Computed values

Task: estimate the PBE0-D3(BJ)/SMD//B3LYP-D4 result for Zr–O bond cleavage in the zirconium silicate cluster model Zr(OSiH3)2(OH)–OSiH3 by HF with H3O⁺ in aqueous solution (pathway with the new ligand coordinating to the metal first, 3 additional explicit waters, preformed etchant complex at 1 mol/L) (remark: this method missed its lab check; the metal has fewer neighbors than in many solids, so may react far more easily than its film; the metal may hold too few waters; ωB97M-V's barriers on metals are below measured ones; forms with a further bridge, which can be much lower, were left out).
Answer: Gibbs energy barrier at 25 °C (largest rise from the reactants or any minimum reached first) 38.9 kJ/mol and log10 of the Eyring rate per bond in s⁻¹ (25 °C, 1 mol/L of preassociated etchant) 6.0

Task: estimate the r2SCAN-D4/SMD//B3LYP-D4 result for the wet-etch step in which aqueous H2O2 breaks the Hf-O bond of the HfO2 cluster model HfF3-OHf(OH)3 while keeping its own O-O bond (extra explicit H2O: 3, etchant: 1 mol/L, path: alternative to lowest found, mechanism: metal binds incoming group first) (remark: this method missed its lab check; the metal has fewer neighbors than in many solids, so may react far more easily than its film; the metal may hold too few waters; ωB97M-V's barriers on metals are below measured ones; forms with a further bridge, which can be much lower, were left out).
Answer: Gibbs energy barrier at 25 °C (largest rise from the reactants or any minimum reached first) 58.2 kJ/mol

Task: estimate the PBE0-D3(BJ)/SMD//B3LYP-D4 result for Nb–N bond scission by HF(aq) in the NbO(OH)2-NHNbO(OH)2 cluster model of an oxidized Nb nitride surface (microsolvated by 3 extra waters, 1 mol/L etchant, metal binds the entering ligand first) (remark: this method missed its lab check; the metal has fewer neighbors than in many solids, so may react far more easily than its film; the metal may hold too few waters; ωB97M-V's barriers on metals are below measured ones; forms with a further bridge, which can be much lower, were left out).
Answer: Gibbs energy barrier at 25 °C (largest rise from the reactants or any minimum reached first) 27.2 kJ/mol and log10 of the Eyring rate per bond in s⁻¹ (25 °C, 1 mol/L of etchant) 8.0

Task: estimate the PBE0-D3(BJ)/SMD//B3LYP-D4 result for the aqueous cleavage of the Si-N bond of Si(OSiH3)3-NHSiH3 (a cluster model of silicon oxynitride) by water (helped by NH3) (3 further explicit waters, etchant at 1 mol/L, associative path) (remark: this method missed its lab check; ωB97M-V's Si-N barriers are far below those from measured etch rates).
Answer: Gibbs energy barrier at 25 °C (largest rise from the reactants or any minimum reached first) 56.3 kJ/mol and log10 of the Eyring rate per bond in s⁻¹ (25 °C, 1 mol/L of etchant) 2.9

Task: estimate the DLPNO-CCSD(T)/CBS//B3LYP-D4 plus ωB97M-V/SMD solvation result for the aqueous oxidation of the Si-Si bond of SiH2(OH)-SiH3 (a cluster model of silicon) by H2O2 with HF (3 further explicit waters, etchant at 1 mol/L, its parts already together, an alternative to the lowest path found, multistep oxidation) (remark: this method missed its lab check).
Answer: Gibbs energy barrier at 25 °C (largest rise from the reactants or any minimum reached first) 105.2 kJ/mol

Task: estimate the DLPNO-CCSD(T)/CBS//B3LYP-D4 plus ωB97M-V/SMD solvation result for the Si–Cl bond-breaking reaction of SiH(SiH3)2–Cl, a cluster model for Si following halogen-based etching, with HF2⁻(aq) (3 additional explicit H₂O, etchant at 1 mol L⁻¹, associative reaction path) (remark: this method missed its lab check; rough, as its top isn't a saddle).
Answer: Gibbs energy barrier at 25 °C (largest rise from the reactants or any minimum reached first) 31.9 kJ/mol and log10 of the Eyring rate per bond in s⁻¹ (25 °C, 1 mol/L of etchant) 7.2

Task: estimate the PBE0-D3(BJ)/SMD//B3LYP-D4 result for HF-mediated scission, with H3O⁺ present, of the Ge-Ge σ bond in Ge(GeH3)3-GeH3 in water (cluster model of germanium) (dissociative (D) path, 3 added explicit waters, 1 M preassembled etchant) (remark: this method missed its lab check; ωB97M-V's barriers for Ge and SiGe are far above those from measured etch rates).
Answer: Gibbs energy barrier at 25 °C (largest rise from the reactants or any minimum reached first) 169.4 kJ/mol and log10 of the Eyring rate per bond in s⁻¹ (25 °C, 1 mol/L of preassociated etchant) -16.9

Task: estimate the PBE0-D3(BJ)/SMD//B3LYP-D4 result for hydrolysis of the Si–Ge bond in the SiGe cluster model SiH2(GeH3)-GeH3 by H2O in aqueous solution (pure water, 4 explicit water molecules added, direct reaction, no adduct formed) (remark: this method missed its lab check; ωB97M-V's barriers for Ge and SiGe are far above those from measured etch rates).
Answer: Gibbs energy barrier at 25 °C (largest rise from the reactants or any minimum reached first) 123.9 kJ/mol and log10 of the Eyring rate per bond in s⁻¹ (25 °C, in pure water) -8.9

Q: What does r2SCAN-D4/SMD//B3LYP-D4 give for the aqueous cleavage of the Si-O bond of Si(CH2OH)(OH)2-OSiH3 (a cluster model of a low-k film or a silane's monolayer) by OH⁻ (3 further explicit waters, etchant at 1 mol/L, associative path) (remark: this method missed its lab check)?
A: The Gibbs energy barrier at 25 °C (largest rise from the reactants or any minimum reached first) is 49.5 kJ/mol and the log10 of the Eyring rate per bond in s⁻¹ (25 °C, 1 mol/L of etchant) is 4.1.

Q: What does PBE0-D3(BJ)/SMD//B3LYP-D4 give for the aqueous cleavage of the Si-O bond of Si(OH)3-OGe(OH)3 (a cluster model of SiGe's oxide) by two HF (associative reaction path, 1 M etchant as a preformed complex, 3 added explicit waters) (remark: this method missed its lab check; a lower path may exist)?
A: The Gibbs energy barrier at 25 °C (largest rise from the reactants or any minimum reached first) is 51.9 kJ/mol and the log10 of the Eyring rate per bond in s⁻¹ (25 °C, 1 mol/L of preassociated etchant) is 3.7.

Task: estimate the LC-ωPBE-D3(BJ)/SMD//B3LYP-D4 result for cleavage of the Si–C bond in Si(OH)3-CH3, a molecular model of low-k organosilicate glass, by the HF2⁻ ion in water (extra explicit waters: 2, etchant: 1 M, mechanism: direct (no adduct), path: alternative to the lowest found) (remark: this method missed its lab check).
Answer: Gibbs energy barrier at 25 °C (largest rise from the reactants or any minimum reached first) 167.4 kJ/mol

Task: estimate the PBE0-D3(BJ)/SMD//B3LYP-D4 result for H2O2-mediated Al-N cleavage of cluster Al(NH2)2(NH3)-NHAl(NH2)2(NH3) (modelling AlN) in aqueous solution, O-O bond kept (microsolvated by 3 extra waters, 1 mol/L etchant, metal binds the entering ligand first) (remark: this method missed its lab check; the metal has fewer neighbors than in many solids, so may react far more easily than its film; the metal may hold too few waters; ωB97M-V's barriers on metals are below measured ones; forms with a further bridge, which can be much lower, were left out).
Answer: Gibbs energy barrier at 25 °C (largest rise from the reactants or any minimum reached first, even off the path) 50.5 kJ/mol and log10 of the Eyring rate per bond in s⁻¹ (25 °C, 1 mol/L of etchant) 4.0